DD-PBE0 run on MgPb2S3 (P-3m1) finished: calculated max. energy gap near E_F = 0.782 eV, calculated gap between the highest occupied and lowest unoccupied levels = 0.782 eV